{"formula": "NiAl", "sg": "Pm3̄m", "case": "randomly distributed substitutional Zr on Al sites, 12% of Al sites, equivalent to 6.1 per 100 total lattice sites, no thermal vibrations, isotropic average", "xc": "LDA + Kubo-Greenwood on PBEsol geometries", "ρ0 [μΩ cm]": 49.8, "specific residual resistivity of the defects ρ0/c [μΩ cm per % of sites]": 8.1}
{"formula": "interstitial P in the Mo(111) subsurface", "case": "most stable subsurface site at depths of 2.15 to 4.3 Å, 1.9 P per nm²", "xc": "rev-vdW-DF2", "remark": "run without spin, though it may be magnetic; metastable, as a structure with a displaced host atom lies over 1 eV lower", "P vibrational frequency (lowest of three modes, frozen lattice) [cm^-1]": 371, "middle of the three vibrational frequencies of P (host atoms fixed) [cm^-1]": 384, "P local vibrational mode (LVM) frequency, highest of three, host frozen [cm^-1]": 574}
{"formula": "bare θ-TaN(0001), Ta termination", "case": "ordered monolayer of the carboxylic acid C19H38O2 (R-COOH → RCOO* + ½ H2, R = octadecyl)", "xc": "BEEF-vdW on rev-vdW-DF2 geometries", "remark": "not checked against measurements; the uncoated surface has a lower, rebuilt form; a small difference, which magnifies errors; at one density or more, a carboxylate has bent over, and binds through its carbon too", "grafting energy per additional molecule between grafting densities of 4.48 and 5.38 nm⁻² (negative = favourable) [eV]": -1.0}
{"formula": "(0001)-oriented wurtzite Al₀.₆₇Sc₀.₃₃N between shorted (110)-oriented molybdenum electrodes", "case": "8 cation planes thick, ordered alloy with zigzag chains of the rarer cation, bcc Mo strained to fit the film, abrupt single-domain model, with Al in place of the metal of the electrode's first plane at its top interface, at the bottom electrode", "xc": "PBEsol on r²SCAN+rVV10 geometries", "remark": "the same calculation in r2SCAN+rVV10 missed its lab check; an electrode reconstructed; includes any change in the interface's bonding", "n-type Schottky barrier for P away from the electrode relative to P toward it [eV]": -0.39}
{"formula": "lone zinc adatom on monolayer MoTe₂", "xc": "DFT-PBEsol", "remark": "the same calculation in r2SCAN+rVV10 missed its lab check on barriers", "hopping barrier along the easiest diffusion direction [eV]": 0.069}
{"formula": "amorphous InGaZnO₄ surface model (OH coverage = 6.9 nm⁻²)", "case": "band of the Al-O stretch of O bonded to Al, C and Ga (mixed with the skeletal bend at O bonded to Al, C and Ga; one mode per cell) at the reacting site after the step O-AlMe(OiPr)* + H2O → O-Al(OH)(OiPr)* + CH4 (earlier: AlMe2(OiPr) monomer binds at O-H and loses Me as CH4), 1.2 nm² supercell", "xc": "rev-vdW-DF2", "remark": "such values missed their lab check in r2SCAN+rVV10; one small patch, and a learned potential made the glass; the product may have lower forms", "harmonic normal-mode frequency [cm^-1]": 645}
{"formula": "gas-phase dissociative ionization e⁻ + Sn(hmds)(OH) → Sn(hmds) + OH⁺ + 2 e⁻", "case": "hmds: bis(trimethylsilyl)amido", "xc": "r²SCAN-D4//ωB97X-D3(BJ)", "remark": "not checked against measurements", "thermochemical threshold Eth(0 K) [eV]": 16.94}
{"formula": "hydroxylated (101) surface of α-cristobalite SiO₂, 4.9 OH nm⁻², all single silanols", "case": "reaction O-ZnMe* + H → O-Zn* + CH4 (ligand's removal by a hydrogen atom; following O-H* + ZnMe2 → O-ZnMe* + CH4; the grafted Zn is bonded to one O of the surface), surface cell area 1.63 nm²", "xc": "rev-vdW-DF2//r²SCAN+rVV10", "remark": "not checked against measurements", "activation energy from the adsorbed state [eV]": 0.27, "apparent activation energy (TS relative to the separated reactants) [eV]": 0.24, "ΔE‡_rev (adsorbed products) [eV]": 1.94, "ΔE‡_overall, largest rise from any state to a subsequent one, desorption step included [eV]": 0.27}
{"formula": "CH₃ on the Co/Si-terminated (100) surface of CoSi at an initial Cl coverage of 8.5 atoms nm⁻²", "case": "1.17 nm² surface supercell", "xc": "rev-vdW-DF2", "remark": "this method missed its lab check on clean surfaces; the surface itself rearranges", "adsorption energy ΔE_ads (exothermic negative) [eV]": -1.25, "coverage-induced change in adsorption energy from the clean surface (positive if weaker) [eV]": 1.05}
{"formula": "h-BN", "case": "oxygen-for-nitrogen substitution adjacent to a silicon-for-boron substitution, at the measured lattice, charge +1, spin 1/2, about Cs symmetry, nucleus: O with 2 B at 1.47 Å and 1 Si at 1.75 Å, part of the defect, 1.75 Å from the atom with the most spin", "xc": "r²SCAN on HSE06 geometries", "eQV_zz/h at the ¹⁷O nucleus [MHz]": 4.73, "Voronoi atomic spin population ρ [electrons]": 0.072}
{"formula": "monoclinic ZrO₂", "case": "platinum-for-zirconium substitution, N↑ − N↓ equivalent to 1 μB at q = -3 and 0 μB at q = -4, higher-lying local minimum at q = -4", "xc": "HSE06 + one-dimensional multiphonon theory", "remark": "one charge is never the lowest (negative U); it has rearranged away from the named sites; the repulsion is overstated; such values missed their lab check badly, and real capture can be far faster", "direct multiphonon electron capture cross-section at 300 K, charge state -3 [cm²]": 5.4e-22, "direct multiphonon electron capture cross-section at 150 K, charge state -3 [cm²]": 1.4e-24, "direct multiphonon electron capture cross-section at 450 K, charge state -3 [cm²]": 7.6e-21, "Cn (300 K, direct multiphonon capture, defect charge q = -3 before capture) [cm³/s]": 3.6e-15, "Eσ for electron capture near 300 K, initial charge state q = -3 [eV]": 0.19}
{"formula": "a single Mn adatom at a close-packed step of Ir(100)", "xc": "RPBE", "E(step foot) − E(terrace) [eV]": -0.257}
{"formula": "interstitial boron just below the aluminum-terminated (110) surface of Al₃Ti", "case": "most stable subsurface site at depths of 2.15 to 5 Å, 1.4 B per nm²", "xc": "rev-vdW-DF2", "remark": "this method missed its lab check on pure metals", "B absorption energy E_abs referenced to gas-phase BH₃ − 3/2 H₂ (negative values are exothermic) [eV]": -0.25, "ΔE relative to on-surface B [eV]": -0.51}
{"formula": "Al vacancy in the interfacial region of pseudomorphic Al₀.₂₅Ga₀.₇₅N on GaN(0001)", "case": "3.5 Å into Al₀.₂₅Ga₀.₇₅N from interface 2, the N-polarity (0001̄) surface of GaN adjoining Al₀.₂₅Ga₀.₇₅N, 4 N first neighbours", "xc": "hybrid DFT (HSE06)", "remark": "one site in one model", "total spin moment in charge state -1 [Bohr magnetons]": 2, "shortest distance between N atoms on opposite sides of the vacancy, charge state -1 [angstrom]": 3.43, "largest Hirshfeld-projected spin on any one atom, an N atom, charge state -1 [Bohr magnetons]": 0.74}
{"formula": "Al₃Sc", "sg": "Pm3̄m", "case": "L12 phase, uniaxially compressed along [111] with the remaining stresses relaxed to zero", "xc": "DFT (r2SCAN)", "transverse strain ε⊥ orthogonal to [11̄0] and the load under an applied compressive strain of 0.8% [%]": 0.1, "transverse strain ε⊥ orthogonal to [11̄0] and the load under an applied compressive strain of 2% [%]": 0.3, "transverse strain ε⊥ orthogonal to [11̄0] and the load under an applied compressive strain of 4% [%]": 0.7, "transverse strain ε⊥ orthogonal to [11̄0] and the load under an applied compressive strain of 6% [%]": 1.3, "transverse strain ε⊥ orthogonal to [11̄0] and the load under an applied compressive strain of 8% [%]": 1.9, "transverse strain ε⊥ orthogonal to [11̄0] and the load under an applied compressive strain of 10% [%]": 2.5}
{"formula": "a single F adatom on Hf(0001)", "xc": "r²SCAN+rVV10", "remark": "this method missed its lab check on barriers; the program warned about an electronic state; the slab's magnetism may be an artefact", "hopping barrier along the easiest diffusion direction [eV]": 0.479}
{"formula": "ZrCl₄ on β-Si₃N₄(101̄0) with surface coverages of 4.5 NH₂/nm² and 4.5 NH/nm²", "case": "not dissociated, surface concentration 0.76E14 cm-2", "xc": "RPBE-D3//r²SCAN+rVV10", "remark": "not checked against measurements", "adsorbate binding energy Eb (more negative = stronger binding) [eV]": -1.88}
{"formula": "chlorinated (1̄11) facet of m-HfO₂ carrying 9.2 Cl per square nanometre", "case": "ligand transfer Cl* + HI → I* + HCl, which hands I to a top Hf atom (originally bonded to 4 O and 3 Cl), surface unit cell of 1.31 nm²", "xc": "HSE06-D3(BJ)//r²SCAN+rVV10", "remark": "not checked against measurements; a far lower form of the product probably exists; includes the strain of a crowded layer", "ΔE from separated reactants to adsorbed products, prior to desorption [eV]": 0.82}
{"formula": "interstitial O near the SiO₂/Si(111) interface", "case": "0.7 Å into the Si from interface 2, bonded to 2 Si at charge 0, bonded to 2 Si at charge -2", "xc": "hybrid DFT (HSE06)", "remark": "one site in one model; its rebonding leaves an atom further out short of a bond; the defect moves or rebonds away from this site; its depth differs with its charge; this method missed its lab check", "effective electron correlation energy, U_eff, of the defect in charge state -1 [eV]": -1.88}
{"formula": "bare tetragonal SrTiO3(001), TiO2-ended", "case": "ordered monolayer of the sulfonic acid C12H26O3S (R-SO3H → RSO3* + H*, R = dodecyl, H* on a surface anion), packing density 2.2 molecules/nm², 2 per supercell", "xc": "rev-vdW-DF2", "remark": "this kind of calculation missed its lab check; such tilts were far too large", "average tail tilt angle from the surface normal [°]": 66}
{"formula": "antipolar o-Hf₀.₅Zr₀.₅O₂ (Pbca) with 3.12% of cation sites occupied by La and 3.12% by P", "case": "cell and ions relaxed to zero stress, single Hf₁₅Zr₁₅LaPO₆₄ SQS cell", "xc": "r²SCAN+rVV10", "remark": "not checked against measurements", "energy difference from the polar Pca2_1 phase, E − E(Pca2_1) [meV per formula unit]": 7.0}
{"formula": "N₂O adsorbed on the MeCp-precovered Ru(0001) surface (1.9 MeCp/nm²)", "case": "1.59 nm² surface supercell", "xc": "rev-vdW-DF2", "shortest interfacial N–Ru bond, adsorbate N to surface Ru [angstrom]": 1.99, "shortest interfacial O–Ru bond, adsorbate O to surface Ru [angstrom]": 2.08, "intramolecular N–N bond length of the adsorbed species [angstrom]": 1.33, "r(N–O) within the adsorbate [angstrom]": 1.40}
{"formula": "A-La₂O₃", "case": "germanium-for-lanthanum substitution adjacent to a nitrogen-for-oxygen substitution, charge +3, spin 1/2, on the O site with 4 La at a mean 2.39 Å, about C1 symmetry, nucleus: N with 1 O at 1.35 Å, 1 Ge at 1.91 Å and 2 La at 2.71 to 2.86 Å, part of the defect and with the most spin", "xc": "r²SCAN on HSE06 geometries", "remark": "in a test radical the isotropic part was over 25% off the all-electron value", "¹⁴N Fermi contact hyperfine constant [MHz]": 45.4, "axial part b of the ¹⁴N hyperfine interaction (A∥ = a_iso + 2b) [MHz]": 33.0}
{"formula": "a-Ga₂O₃", "case": "metal atom (of those within 4 Å) whose 1s level changes most at interstitial H (charge +1)", "xc": "r²SCAN ΔSCF", "remark": "not checked against measurements; a learned potential made the glass; without the cell's charged background, about 0.2 eV higher per unit of positive charge; some sites include a lasting rearrangement of the glass", "average Ga 2p binding energy shift for 31 sites occupied by Ga, with respect to the Ga average in the defect-free film [eV]": 0.27, "lowest Ga 2p chemical shift from the mean gallium binding energy in the defect-free film (31 sites where the atom is gallium) [eV]": -0.46, "Ga 2p core-level binding energy shift relative to the Ga average in the defect-free film (maximum over 31 sites where the atom is Ga) [eV]": 0.78, "ΔEB(Ga 2p) relative to the Ga average in the defect-free film (mean of the 14 sites coordinated to 4 O) [eV]": 0.40, "ΔEB(Ga 2p) relative to the Ga average in the defect-free film (mean of the 14 sites coordinated to 5 O) [eV]": 0.22, "ΔEB(Ga 2p) relative to the Ga average in the defect-free film (mean of the 3 sites coordinated to 6 O) [eV]": -0.11}